Calculated properties

[DFT-HSE06] Cl4SSm2 in C2/c, no. 15, hole-type charge carriers: highest power factor over relaxation time (300 K) = 14 ×10¹⁰ W/(m K² s), highest power factor over relaxation time (600 K) = 19 ×10¹⁰ W/(m K² s), highest power factor over relaxation time (900 K) = 21 ×10¹⁰ W/(m K² s)
[r²SCAN+rVV10 and r²SCAN] CaGeSe2 in Pm, no. 6: largest shear thickness coupling k2 = 10.3 %, largest clamped film e31f = 1.22 C/m², largest harvesting figure = 4.8 GPa
[HSE06 with spin–orbit coupling] AgCd2GaS4 in I-42m, no. 121, hole-type charge carriers: highest power factor over relaxation time (with a coefficient of at least 100 microvolt per K, 300 K) = 16 ×10¹⁰ W/(m K² s)
[r²SCAN with spin–orbit coupling] Na2S2Zn in Ibam, no. 72, hole-type charge carriers: Seebeck coefficient at 900 K (doping 1e+18 per cm³) = 790 μV/K, Seebeck coefficient at 900 K (doping 1e+19 per cm³) = 592 μV/K, Seebeck coefficient at 900 K (doping 1e+20 per cm³) = 395 μV/K, Seebeck coefficient at 900 K (doping 1e+21 per cm³) = 204 μV/K